First-principles data

Calculations on orthorhombic PbW<sub>3</sub> (No. 63) with r2SCAN yield an enthalpy of formation of 0.06 eV per atom.